Calculated properties

| Compound | Space group | System | Method | Remark | Volume [Å³ per atom] |
|---|---|---|---|---|---|
| MgMnCo2 | R-3m | - | DFT-HSE06 | doubtful | 15.5 |
| ScGaO3 | R-3c | - | DFT-PBEsol | - | 10.3 |
| YScInN3 | Imm2 | +0.75% uniaxial strain along [001] | MS2 | - | 12.9 |
| C4Br2F6Te | C2/c | at 4.5 GPa | HSE06+D3 | - | 14.8 |
| K2SnAs2 | Ibam | - | DFT-PBEsol | - | 33.3 |
| MoP2 | Pa-3 | - | DFT-HSE06 | - | 18.0 |
| CaLuCuS3 | Cmcm | - | DFT-r2SCAN | - | 20.0 |
| BaAg2O2 | I4_1/amd | - | DFT-PBEsol | - | 18.1 |
| CeCuHf2N4 | Cmcm | +1.6% biaxial strain in the (001) plane | MACE-MPA-0 (machine-learned potential) | - | 12.5 |
| AlIn2Se3 | P1 | +1.2% uniaxial strain along [010] | r2SCAN+D3(BJ) | - | 28.1 |
| InGa3N3Sb | Cm | -1.2% biaxial strain in the (001) plane | DFT-r2SCAN | - | 18.5 |
| URuGa5 | P4/mmm | - | PET-OMat-S (machine-learned potential) | not the ground state | 18.3 |
| SnGe5Se12 | C2 | +1% uniaxial strain along [100] | DFT-PBEsol | - | 29.5 |
| Li3TaS3Te | R3m | - | MACE-MPA-0 (machine-learned potential) | - | 30.6 |
| Hf2VIn | P4/mmm | +0.5% biaxial strain in the (001) plane | DFT-PBEsol | - | 19.2 |
| GaSnBi | I4mm | -0.5% biaxial strain in the (100) plane | DFT-HSE06 | - | 25.5 |